First-principles data

## excess chlorine atom in a-MoN, in one cell, at the most stable site, with nearby atoms Mo 2.45, Mo 2.46, Mo 2.52, Mo 2.63, N 2.67, N 2.67 Å away, without zero-point energy
RPBE on rescaled r2SCAN geometries results
remark: not checked against measurements; a most stable site has a host atom moved to another place, and a lower one may have been missed; a learned potential made the glass
solution energy at the most stable site (per atom, from Cl2 gas): 0.41 eV

## excess fluorine atom in a-WSi₂, in one cell, at the most stable site, with nearby atoms Si 1.68, Si 2.22, W 2.81 Å away, without zero-point energy
PBEsol on rescaled r2SCAN geometries results
remark: not checked against measurements; a cell of the glass isn't fully settled; a learned potential made the glass
solution energy at the most stable site (per atom, from F2 gas): -2.00 eV

## excess chlorine atom in a-Ti₃₇Al₂₇C₃₆, in one cell, at the most stable site, with nearby atoms Ti 2.45, Ti 2.48, Ti 2.57 Å away, without zero-point energy
PBEsol on rescaled r2SCAN geometries results
remark: not checked against measurements; a site's energy may be too low, if the glass itself settled; a most stable site has a host atom moved to another place, and a lower one may have been missed; a learned potential made the glass
solution energy at the most stable site (per atom, from Cl2 gas): -0.56 eV

## excess nitrogen atom in a-Ru₅₀Ta₅₀, in one cell, at the most stable site, with nearby atoms Ta 2.04, Ta 2.06, Ru 2.09, Ta 2.09, Ta 2.17 Å away, without zero-point energy
RPBE on rescaled r2SCAN geometries results
remark: not checked against measurements; a learned potential made the glass
solution energy at the most stable site (per atom, from N2 gas): -1.49 eV

## excess fluorine atom in a-W₂N, in one cell, at the most stable site, with nearby atoms W 2.14, W 2.29, N 2.39, W 2.51, W 2.61, W 2.70 Å away, without zero-point energy
RPBE on rescaled r2SCAN geometries results
remark: not checked against measurements; a cell of the glass isn't fully settled; a most stable site has a host atom moved to another place, and a lower one may have been missed; a learned potential made the glass
solution energy at the most stable site (per atom, from F2 gas): -2.31 eV

## an extra H atom in amorphous TiSi, in one cell, at the most stable site, with nearby atoms Ti 1.86, Ti 1.89, Ti 1.92, Ti 1.93 Å away, without zero-point energy
RPBE on rescaled r2SCAN geometries results
remark: not checked against measurements; a learned potential made the glass
solution energy at the most stable site (per atom, from H2 gas): -0.32 eV

## excess chlorine atom in a-WN, in one cell, at the most stable site, with nearby atoms W 2.40, W 2.40, N 2.52, N 2.68, W 3.05 Å away, without zero-point energy
RPBE on rescaled r2SCAN geometries results
remark: not checked against measurements; the glass itself settled at a site, which makes this unsure; a most stable site has a host atom moved to another place, and a lower one may have been missed; a learned potential made the glass
solution energy at the most stable site (per atom, from Cl2 gas): 0.62 eV

## excess oxygen atom in a-Ta₇₅Si₂₅, in one cell, at the most stable site, with nearby atoms Ta 2.13, Ta 2.17, Ta 2.19, Ta 2.21, Ta 2.22, Ta 2.47 Å away, without zero-point energy
RPBE on rescaled r2SCAN geometries results
remark: not checked against measurements; a learned potential made the glass
solution energy at the most stable site (per atom, from triplet O2 gas): -3.35 eV

## an extra C atom in amorphous WSi2, mean over cells, without zero-point energy
PBEsol on rescaled r2SCAN geometries results
remark: not checked against measurements; a cell of the glass isn't fully settled; a learned potential made the glass
solution energy at the most stable site (per atom, from diamond): 0.33 eV

## excess chlorine atom in a-Ta₃₆Si₁₄N₅₀, in one cell, at the most stable site, with nearby atoms Ta 2.52, Ta 2.54, Ta 2.75, N 2.84, Ta 2.86, N 2.87, N 2.88 Å away, without zero-point energy
r²SCAN results
remark: not checked against measurements; a most stable site has a host atom moved to another place, and a lower one may have been missed; a learned potential made the glass
solution energy at the most stable site (per atom, from Cl2 gas): -1.72 eV

## excess oxygen atom in a-Ta₃₆Si₁₄N₅₀, in one cell, at the most stable site, with nearby atoms Si 1.66, Ta 1.99, Ta 2.14 Å away, without zero-point energy
PBEsol on rescaled r2SCAN geometries results
remark: not checked against measurements; a learned potential made the glass
solution energy at the most stable site (per atom, from triplet O2 gas): -4.46 eV

## excess hydrogen atom in a-Ta₅₀N₃₂O₁₈, in one cell, at the most stable site, with nearby atoms Ta 1.93, Ta 2.01, Ta 2.07 Å away, without zero-point energy
r²SCAN results
remark: not checked against measurements; a learned potential made the glass
solution energy at the most stable site (per atom, from H2 gas): -0.68 eV

## an extra O atom in amorphous Ta4N, mean over cells, without zero-point energy
RPBE on rescaled r2SCAN geometries results
remark: not checked against measurements; a most stable site has a host atom moved to another place, and a lower one may have been missed; a learned potential made the glass
solution energy at the most stable site (per atom, from triplet O2 gas): -3.60 eV

## excess hydrogen atom in a-Cu₅₀Zr₅₀, in one cell, at the most stable site, with nearby atoms Zr 2.02, Zr 2.05, Zr 2.07, Zr 2.08 Å away, without zero-point energy
PBEsol on rescaled r2SCAN geometries results
remark: the same calculation in r2SCAN missed its lab check on diffusion barriers; a learned potential made the glass
solution energy at the most stable site (per atom, from H2 gas): -0.97 eV

## excess oxygen atom in a-MoN, in one cell, at the most stable site, with nearby atoms Mo 2.07, Mo 2.07, Mo 2.15, Mo 2.22 Å away, without zero-point energy
r²SCAN results
remark: not checked against measurements; a learned potential made the glass
solution energy at the most stable site (per atom, from triplet O2 gas): -2.91 eV

## excess oxygen atom in a-Ta₄N₅, in one cell, at the most stable site, with nearby atoms Ta 2.09, Ta 2.10, Ta 2.19 Å away, without zero-point energy
RPBE on rescaled r2SCAN geometries results
remark: not checked against measurements; a learned potential made the glass
solution energy at the most stable site (per atom, from triplet O2 gas): -3.27 eV